With HISS, we obtain for C_i near the SiO2/4H-SiC interface, polar (0001) and (000-1) faces (0.5 Å deep in the 4H-SiC from interface 1, Si face (0001) in contact with SiO2, bonds to 2 C + 1 Si in charge state +2, to 1 C + 3 Si in charge state -2) (remark: one site in one model; one charge is only metastable; a lower state of another sort isn't counted; its depth differs with its charge; the same calculation in HSE06 missed its lab check) a thermodynamic charge-state transition energy (-1/-2) measured from the valence band top of 4H-SiC of 3.78 eV.